Simulation summary

1. second transition state in the aqueous cleavage of the Si-O bond of Si(OH)3-OH by water (helped by ethylenediamine), 3 further explicit waters, etchant at 1 mol/L, associative path; at this point: Si-O breaks and 2 H transfers: B3LYP-D4/C-PCM d(Si–O) for the bond to the leaving group 2.178 Å, magnitude of the imaginary vibrational frequency 784 1/cm
2. the third intermediate in the aqueous cleavage of the Si-O bond of Si-OH at a bridgehead of the cage Si(OSiH2O)3SiH (a cluster model of SiO2) by water, 3 further explicit waters, in pure water, associative path; at this point: adduct: B3LYP-D4/C-PCM d(Si–O) for the bond to the leaving group 1.925 Å